AsGaIn<sub>4</sub>P<sub>4</sub> (R3m, no. 160) by DFT (r2SCAN) → hole conductivity effective mass (directional harmonic mean) 0.167 m_e
C<sub>6</sub>H<sub>2</sub>Br<sub>2</sub>N<sub>2</sub>O (P2<sub>1</sub>2<sub>1</sub>2<sub>1</sub>, no. 19), at 2 GPa by rev-vdW-DF2 (remark: doubtful) → hole conductivity effective mass (directional harmonic mean) 7.239 m_e
C<sub>15</sub>H<sub>15</sub>N<sub>3</sub>O<sub>2</sub> (P-1, no. 2), at 3 GPa by rVV10 → hole conductivity effective mass (directional harmonic mean) 2.199 m_e
AgCN (R3m, no. 160) by rev-vdW-DF2 → hole conductivity effective mass (directional harmonic mean) 1.473 m_e, elastic stiffness c11 13.54 GPa, elastic stiffness c12 4.87 GPa, elastic stiffness c13 11.94 GPa, elastic stiffness c33 409.6 GPa
Bi<sub>2</sub>OS<sub>2</sub> (P4/nmm, no. 129), -0.75% biaxial strain in the (001) plane by rev-vdW-DF2 → hole conductivity effective mass (directional harmonic mean) 0.201 m_e, ΔE vs. the undeformed cell 1.515 meV per atom, half-trace of the in-plane stress tensor (compression negative) -1.357 GPa
Cl<sub>3</sub>N<sub>3</sub>W<sub>2</sub> (Pm, no. 6) by rVV10 (remark: doubtful) → hole conductivity effective mass (directional harmonic mean) 0.832 m_e
C<sub>7</sub>H<sub>8</sub>N<sub>4</sub>S (P2<sub>1</sub>, no. 4), at 1 GPa by r2SCAN+D3(BJ) → hole conductivity effective mass (directional harmonic mean) 2.791 m_e
Na2CdMnCl6 (R3) by DFT (PBEsol) (remark: doubtful) → hole conductivity effective mass (directional harmonic mean) 1.423 m_e
C24H15NF6O8S8 (P-1) by DFT-LDA (remark: doubtful: the gap is so narrow that the bands may be inverted) → hole conductivity effective mass (directional harmonic mean) 1.629 m_e
BrI<sub>2</sub> (C2, no. 5), -1% uniaxial strain along [100] by GLLB-SC (remark: doubtful) → hole conductivity effective mass (directional harmonic mean) 1.025 m_e
BrC<sub>3</sub>N (P2<sub>1</sub>/m, no. 11), at 3 GPa by GLLB-SC (remark: doubtful) → hole conductivity effective mass (directional harmonic mean) 1.334 m_e
PbS<sub>2</sub>Sn (Amm2, no. 38), +1% biaxial strain in the (001) plane by optB88-vdW → hole conductivity effective mass (directional harmonic mean) 0.228 m_e